Calculated properties

According to PBE0-D3(BJ)//ωB97X-D3(BJ), the gas-phase dissociation Zr(SiH3)(NMe2)3 → Zr(SiH3)(NMe2)2 + NMe2 (remark: not checked against measurements) has a bond dissociation energy at 0 K of 3.88 eV.

According to rev-vdW-DF2, the band of the antisymmetric N-C stretch of CH3 bonded to N (mixed with the rock of CH3 bonded to N; 3 modes per cell) at the reacting site after the step C-H* + Hf(NMe2)4 → C-Hf(NMe2)3* + HNMe2 on H-terminated diamond(111) (one H per surface C atom) (computational cell 0.9 nm² in area) (remark: the product may have lower forms) has a mean length of the stretching bonds of 1.455 Å.

According to r2SCAN+rVV10, a 4-atom Pd cluster on α-cristobalite SiO2(101) with 4.9 F per nm² (lowest form found, unreacted with the surface) (remark: this method missed its lab check) has a binding energy per atom against free atoms (positive if bound) of 2.15 eV and an energy to split into adsorbed clusters of 2 and 2 atoms of 3.35 eV.

At the rev-vdW-DF2//r2SCAN+rVV10 level, the reaction MgCl2* + N2H4(g) → MgCl2(N2H4)* at a top Mg atom (originally bonded to 5 O) on (100)-oriented MgO with a clean surface (periodic surface cell, 1.41 nm² in area) (remark: not checked against measurements; a state may be metastable) shows a reaction energy of the ligand's uptake of -1.03 eV.

At the PW6B95-D3(BJ)//ωB97X-D3(BJ) level, the reaction of gaseous Mo(CH2CHCH2)Cp(CO)2 with Al(CH₃)₂Cl to give MoCpCl(CO)2 and Al(CH₂CHCH₂)(CH₃)₂ (remark: not checked against measurements) shows a reaction enthalpy at 298 K of 173.2 kJ/mol.

According to HSE, La on Zr's site next to Y on Zr's site in monoclinic ZrO2 in P21/c (charge -1, spin 1/2, about C1 symmetry, nucleus: Zr with 7 O at 2.05 to 2.25 Å, 3.07 Å from the atom with the most spin) (remark: this charge is never the stable one) has a quadrupole coupling eQVzz/h of ⁹¹Zr of -18.2 MHz, a field-gradient asymmetry η of 0.38, a net spin on the atom (in its Voronoi cell) of -0.005 electrons, a net s spin on the atom (in its PAW sphere) of -0.001 electrons and a net d spin on the atom (in its PAW sphere) of -0.003 electrons.

According to RPBE, Ru diffusion in bulk fcc Ir (remark: the same calculation in r2SCAN missed its lab check; not relaxed in its magnetic state) has a migration barrier of the pair of substitutional Ru and a vacancy on Ir sites of 2.68 eV.

According to LDA on r2SCAN+rVV10 geometries, a short-circuited Ru(0001)/Hf₀.₅Zr₀.₅O₂(111)/Ru(0001) capacitor with a polar Pca2_1 film (6 cation planes thick, ordered alloy, hcp Ru strained to fit the film, single domain, polarization counted from cubic fluorite, with Ga in place of all the outermost cations and 1/2 O removed for each outermost cation at its top interface, polarized toward the top interface) (remark: not checked against measurements; an interface reacted) has a shift of the top interface's electron barrier from the stoichiometric interface's of 0.64 eV.

At the r2SCAN+rVV10 level, the reaction O-H* + GaMe3 → O-GaMe2* + CH4 (first ligand exchange) on monoclinic HfO₂(-111), hydroxylated with 2.3 nm⁻² terminal OH, 2.3 nm⁻² bridging OH and 2.3 nm⁻² H₂O (slab model with a 1.31 nm² lateral cell) shows a length of the new Ga-O bond in the product of 1.93 Å.

At the r²SCAN level, the nitrogen-chlorine pair (N_O–Cl_O) in cuprite (copper(I) oxide) (charge state 0) (remark: such values missed their lab check, which had only other elements) shows an initial-state Cu 2p binding-energy shift from the perfect crystal (mean over 2 atoms 3.6 Å from the defect's centre) of 0.26 eV, an initial-state Cu 2p binding-energy shift from the perfect crystal (one atom 3.9 Å from the defect's centre, the lower in value of 2 sorts there) of -0.06 eV, an initial-state Cu 2p binding-energy shift from the perfect crystal (one atom 3.9 Å from the defect's centre, the higher in value of 2 sorts there) of 0.03 eV, an initial-state Cu 2p binding-energy shift from the perfect crystal (mean over 2 atoms 4.2 Å from the defect's centre) of -0.06 eV, an initial-state Cu 2p binding-energy shift from the perfect crystal (one atom 4.5 Å from the defect's centre) of -0.17 eV and an initial-state Cu 2p binding-energy shift from the perfect crystal (one atom 5.1 Å from the defect's centre) of 0.16 eV.

According to HSE, Al replacing Si near the interface of Si₃N₄ on the polar Al₀.₂₅Ga₀.₇₅N surfaces (2.6 Å into the a-Si₃N₄ layer from interface 1 with the (0001) metal face of Al₀.₂₅Ga₀.₇₅N, bonded to 4 N) (remark: one site in one model; a metastable level; involves a charge at which the stack's own anions bond to each other; the defect moves or rebonds away from this site; not converged with the cell's size; this method missed its lab check) has a transition level above valence band of Al0.25Ga0.75N (+1/0) of 1.35 eV, a transition level below conduction band of Al0.25Ga0.75N (+1/0) of 2.37 eV, a transition level above valence band of amorphous Si3N4 (+1/0) of 0.72 eV and a transition level below conduction band of amorphous Si3N4 (+1/0) of 3.72 eV.

According to HSE, interstitial O near the SiO₂/4H-SiC interfaces on both polar faces (2.2 Å into the 4H-SiC from interface 2, the C face, (000-1), of 4H-SiC against SiO2, bonded to 3 Si at charge +2, bonded to 1 C + 2 Si at charge -2) (remark: one site in one model; the defect moves or rebonds away from this site; its depth differs with its charge) has a net spin moment (charge state +2) of 0.00 μB, a length of the O atom's shortest bond, to Si (charge state +2) of 1.743 Å and an intrinsic atomic orbital (IAO) charge of the O atom (charge state +2) of -0.79 e.